Simulation summary

Compound; Case; Theory; Remark; Result
SiO2(101) (α-cristobalite, 4.9 single silanols/nm²); "reaction O-Si(SiCl3)Cl2* + NH3 → O-SiCl2(NH2)* + SiHCl3 (co-reactant's ligand exchange; following O-H* + Si2Cl6 → O-Si(SiCl3)Cl2* + HCl; the grafted Si is bonded to one O of the surface; SiCl3 = trichlorosilyl), slab area 1.63 nm² per cell"; transition-state theory on HSE06-D3(BJ)//r2SCAN+rVV10; r2SCAN+rVV10 missed its lab check on barriers; "log10 of the rate constant (s⁻¹) for reaction from the adsorbed state at 300 °C 3.2; log10 of the rate constant (s⁻¹) for reaction from the adsorbed state at 400 °C 4.6"
(0001)-oriented beta-Si3N4 with surface concentrations of 6.0 NH2/nm2 and 6.0 NH/nm2; "reaction N-InMe2* + N2H4 → N-InMe(NHNH2)* + CH4 (co-reactant's ligand exchange; following N-H* + InMe3 → N-InMe2* + CH4; the grafted In is bonded to one N and two NH2 of the surface), slab area 1.50 nm² per cell"; transition-state theory on RPBE//r2SCAN+rVV10; "r2SCAN+rVV10 missed its lab check on barriers; other bonds change too"; "log10 of the rate constant (s⁻¹) for reaction from the adsorbed state at 100 °C -12.2; log10 of the rate constant (s⁻¹) for reaction from the adsorbed state at 200 °C -7.2; log10 of the rate constant (s⁻¹) for reaction from the adsorbed state at 300 °C -3.9; log10 of the rate constant (s⁻¹) for reaction from the adsorbed state at 400 °C -1.6"
Ge(110) with H termination away from the reaction site; reaction F* + H* → HF(g) (recombinative desorption) at two bonded surface atoms (Ge-F and Ge-H), periodic surface cell, 1.36 nm²; transition-state theory on rev-vdW-DF2//r2SCAN+rVV10; r2SCAN+rVV10 missed its lab check on barriers; "log10(k/s⁻¹) at 300 °C -2.9; log10(k/s⁻¹) at 400 °C -0.5; log10(k/s⁻¹) at 500 °C 1.3"